Calculated properties

[r²SCAN] L12 Pt3Y (Pm-3m), Co_Pt defect, 1/24 substitution (remark: doubtful): DOS near EF (about ±0.4 eV) = 0.651 states/eV per atom